DFT results

## YSc₃Ni₄ (space group R3̄m)
r2SCAN+rVV10 results
remark: doubtful: it includes the strain energy of another functional's geometry
E_f: -0.42 eV/atom

## SrLa5Au6 (space group Cmmm), (010) surface, 7.9 Å film
r2SCAN+SOC results
computed band-gap energy: 0.00 eV

## TiNbCoSi₂ (space group C2/m)
PBEsol+DMFT results
largest persistent d-electron local moment in the paramagnet: 0.135 μ_B
largest instantaneous d-shell magnetic moment: 1.736 μ_B
ratio of the quasiparticle effective mass to the band mass: 1.212

## MgScNiCu (space group F4̄3m)
DFT (LDA) results
density of electronic states g(E) within roughly 0.4 eV on either side of the Fermi level: 0.664 states/eV per atom

## Cd₄S₃Se (space group Pmn2₁)
DFT-HSE06 results
average volume per atom: 26.3 Å³ per atom

## In2Se (space group Cmcm)
DFT-r2SCAN results
E_f: -0.40 eV/atom

## Sr₅Bi₃O (space group Fmmm), Sb substitutional on Bi (SbBi) (9-fold site), substitution level 1/12
DFT-PBEsol results
ΔE_sub: -0.35 eV

## Na₂ZnSn₂S₆ (space group Fdd2), Hg substitutional on Na (HgNa), substitution level 1/8
DFT-HSE06 results
ΔE_sub: 3.02 eV

## VZn5Pt3 (space group Imm2)
vdW-DF2 results
magnetic moment per atom: 0.22 Bohr magnetons per atom

## Sr2Pd2Ga (space group Fdd2)
DFT-HSE06 results
density of electronic states g(E) within roughly 0.2 eV on either side of the Fermi level: 0.433 states/eV per atom

## TaMo₃S₆Se₂ (space group P6̄m2), P substitutional on S (PS) (site 3 of 3), substitution level 1/18
HSE06+D3(BJ) results
remark: doubtful: it includes the strain energy of another functional's geometry
ΔE_sub: 1.95 eV

## Ga₅Al₂PAs₆ (space group I4̄m2), Te substitutional on As (TeAs) (site 2 of 3), substitution level 1/12
DFT-HSE06 results
remark: doubtful: it includes the strain energy of another functional's geometry
ΔE_sub: 1.49 eV

## TiAu₃Zn₂ (space group P4/mmm), Cu substitutional on Zn (CuZn), substitution level 1/8
DFT (LDA) results
density of electronic states g(E) within roughly 0.4 eV on either side of the Fermi level: 0.614 states/eV per atom
spin polarisation of the electronic states near the Fermi level: 1.74 %
total magnetic moment per cell: 2.291 μ_B
max. atomic spin moment m_s: 0.425 μ_B

## Hf3Zr7Ga3Sb3 (space group P-62m), neutral Zr-on-Hf antisite, 32-atom cell, from the pure elements
MACE-MPA-0 (machine-learned potential) results
ΔE_f: -0.30 eV

## Ni₂ZrGe₂(100) surface (space group P4/nmm), 3.8 Å slab
PET-OMat-S (machine-learned potential) results
surface energy per unit area: 1.25 J/m^2

## KNaTeBr6 (space group P312)
HISS results
computed band-gap energy: 3.50 eV

## Sb2S3 (space group P21/m), sheet, 1 layer
HSE06+D3(BJ) results
ionization potential (IP): 5.43 eV

## Ti₂AgAl₅ (space group P4/mmm), Ge substitutional on Al (GeAl) (next to 8 Al and 4 Ti), substitution level 1/20
DFT-r2SCAN results
density of electronic states g(E) within roughly 0.4 eV on either side of the Fermi level: 0.426 states/eV per atom

## TaNbN₂(101̄0) surface (space group P6̄2m), 10.3 Å slab
DFT-PBEsol results
surface energy per unit area: 3.33 J/m^2

## Cs₂TlMnCl₆(110) surface (space group Fm3̄m), 14.9 Å slab
DFT-PBEsol results
E_vac − E_F: 5.08 eV

## BaAgInP₂(001) surface (space group C2/m), 9.1 Å slab
DFT-HSE06 results
computed direct band gap: 0.977 eV

## HfSnPt2Se8 (space group P2/m), Cr substituting for Pt (site 2 of 2), 1 in 4
PET-OMat-S (machine-learned potential) results
remark: doubtful: it includes the strain energy of another functional's geometry
ΔE_sub: -0.36 eV

## Zr₄AlC₂Sb(112̄0) surface (space group P6̄m2), 5.0 Å slab
DFT-HSE06 results
remark: doubtful: it includes the strain energy of another functional's geometry
surface energy per unit area: 1.98 J/m^2

## Ti₃MoGa₂(010) surface (space group Cmmm), 12.9 Å slab
DFT-PBEsol results
computed band-gap energy: 0.00 eV

## Nb₂Rh(101) surface (space group I4/mcm), 8.0 Å slab
DFT-r2SCAN results
E_vac − E_F: 4.28 eV

## Sr₂OsRhO₆ (space group R3̄)
DFT-r2SCAN results
magnetic moment per atom: 0.30 Bohr magnetons per atom

## MgGaSnN₃ (space group Cc), neutral antisite Mg on the Sn sublattice (MgSn), supercell of 36 atoms
MS-B86bl results
remark: doubtful: the moment doesn't fit the electron count, so bands are partly filled on this k-mesh
computed maximum bandgap in the neighbourhood of the Fermi energy: 1.166 eV
computed HOMO-LUMO gap: 0.000 eV

## Ge3Si2C (space group P3m1), (11-20) surface, 9.2 Å film
DFT-r2SCAN results
ionization potential (IP): 4.64 eV

## Y₃Sc₃RuBi₂ (space group P31m), Cd substitutional on Bi (CdBi), substitution level 1/6
DFT-r2SCAN results
unit cell dimension a: 7.928 Å
c-axis lattice parameter: 4.220 Å
mean distance between the dopant and its 9 nearest neighbours: 3.158 Å
volumetric strain based on volume per atom: -0.565 %

## CdHgSSe (space group P3m1), I substitutional on S (IS) (next to 4 Cd), substitution level 1/9
PET-OMat-S+D3(BJ) (machine-learned potential) results
ΔE_sub: 0.26 eV

## Fe2CoNi4 (space group I4/mmm)
MACE-MPA-0 (machine-learned potential) results
average volume per atom: 11.3 Å³ per atom

## PbVAsO₆(112̄0) surface (space group P312), 10.0 Å slab
DFT-HSE06 results
computed band-gap energy: 2.88 eV